Calculated properties

According to r2SCAN+SOC, a Va_Ga⁰ center (site 2 of 2) in Ga3 O2 Sc9 (P3̄m1, trigonal) (28-atom supercell, elemental reference states) (remark: doubtful: it includes the strain energy of another functional's geometry) has an E_f of 3.2 eV.
At the r2SCAN level, a Br_I⁰ center in Br2 Cd1 I2 Pb1 (C2/m, monoclinic) (36-atom supercell, elemental reference states) (remark: doubtful: it includes the strain energy of another functional's geometry) shows an E_f of -0.4 eV.
According to PBEsol, a neutral Br-on-Cl antisite in Tl2SeCl2Br4 (I4/m) (36-atom cell, from the pure elements) has an E_f of 0.2 eV.
According to r2SCAN, a Ge_Sn⁰ center (next to 2 Ge and 2 Si) in Ge2 Si4 Sn1 (Imm2, orthorhombic) (28-atom supercell, elemental reference states) has an E_f of -0.3 eV.
At the N12 level, a Va_P⁰ center in Bi1 Ga2 P1 (I4̄2d, tetragonal) (32-atom supercell, elemental reference states) (remark: doubtful: it includes the strain energy of another functional's geometry) shows an E_f of 2.6 eV.
At the PBEsol level, a Mo_V⁰ center in Ge3 Mo4 V1 (C2/c, monoclinic) (32-atom supercell, elemental reference states) shows an E_f of 0.5 eV.
At the r2SCAN level, a Va_B⁰ center (10-fold site) in B2 Mn6 Si1 (Immm, orthorhombic) (36-atom supercell, elemental reference states) (remark: doubtful: the cells may be in different spin or electronic states, so their differences needn't come from the stated change) shows an E_f of -2.3 eV.
At the PET-OMAD-S (machine-learned potential) level, a Va_C⁰ center (next to 3 Nb and 3 W) in Al1 C2 Nb2 W1 (P6₃mc, hexagonal) (48-atom supercell, elemental reference states) shows an E_f of 0.5 eV.
According to PET-OMat-S (machine-learned potential), a neutral Bi vacancy (site 2 of 2) in Cs3RbAg2Bi2 (Pm) (32-atom cell, from the pure elements) has an E_f of 1.9 eV.
According to r2SCAN, a Va_Mo⁰ center (site 1 of 3) in Mo3 Se4 Ta1 Te4 (Cm, monoclinic) (24-atom supercell, elemental reference states) (remark: doubtful: it includes the strain energy of another functional's geometry) has an E_f of 3.7 eV.
At the r2SCAN+SOC level, a Va_Pt⁰ center (site 1 of 5) in Mo1 Nb1 Pt14 (P4/mmm, tetragonal) (32-atom supercell, elemental reference states) (remark: doubtful: it includes the strain energy of another functional's geometry) shows an E_f of 0.9 eV.
At the LDA level, a neutral Ag vacancy (site 2 of 4) in Ca3Ag8Ga (Cm) (36-atom cell, from the pure elements) (remark: doubtful: it includes the strain energy of another functional's geometry) shows an E_f of 1.2 eV.